First-principles data

We ran r2SCAN+rVV10 on ordered CdTe0.5S0.5 [P-4m2, No. 115] and found that its G-modulus is 14 GPa and its Young's modulus is 39 GPa. We ran r2SCAN+rVV10 on GaMgLiTe3 [I-42d, No. 122] and found that its G-modulus is 14 GPa and its Young's modulus is 36 GPa.